DFT results

1. Y₉In₃O₂ (space group P3̄m1), lead incorporated on the indium sublattice (site 1 of 2), 1 in 6: HISS DOS near EF (about ±0.4 eV) 0.722 states/eV per atom